DFT results

* TiZr2HfN4 (#25): PET-OMat-S (machine-learned potential) polycrystalline shear modulus in the Voigt-Reuss-Hill approximation 134.9 GPa, Young's modulus (Voigt–Reuss–Hill average) 341.2 GPa, Hill-averaged Poisson ratio 0.265, polycrystalline P-wave velocity 7.075 km s⁻¹, transverse acoustic velocity vT in polycrystalline form 4.001 km s⁻¹, ΘD (elastic) 587.7 K
* FeNi5 (P-62m): PBEsol+SOC density of states within about 0.2 eV of the Fermi energy 1.084 states/eV per atom, maximum atom-resolved spin moment 2.750 Bohr magnetons, highest atom-resolved orbital moment mL in absolute value 0.048 Bohr magnetons
* calcium selenogallate (#97): r²SCAN lowest q = 0 optical phonon frequency ν_opt (minus sign if imaginary) 59.36 1/cm, orientationally averaged electronic relative permittivity εr,∞ 6.286, long-wavelength index of refraction (isotropic average) 2.507, linear birefringence (e-ray index minus o-ray index) 0.333
* AlB3N4 (P-43m), -1.5% uniaxial strain along [111]: PBEsol theoretical Eg 3.30 eV
* Fe2AgIO6 (#146): LDA+U maximum atom-resolved spin moment 4.089 Bohr magnetons
* VMgPO2F8 (#8): PET-OMat-S+D3(BJ) (machine-learned potential) (remark: doubtful: the cell is unstable against strain in DFT) polycrystalline shear modulus in the Voigt-Reuss-Hill approximation 14.08 GPa, Young's modulus (Voigt–Reuss–Hill average) 35.15 GPa, Hill-averaged Poisson ratio 0.248
* Hg3Zn5S7Se (P3m1): PBEsol single-crystal elastic constant C13 47.00 GPa, single-crystal elastic constant C33 129.4 GPa, single-crystal elastic constant C44 21.00 GPa, Hill-averaged Poisson ratio 0.340, polycrystalline P-wave velocity 4.123 km s⁻¹, transverse acoustic velocity vT in polycrystalline form 2.029 km s⁻¹
* GaCs2Cl5 (#107): PET-OMat-S (machine-learned potential) volume 36.8 Å3/atom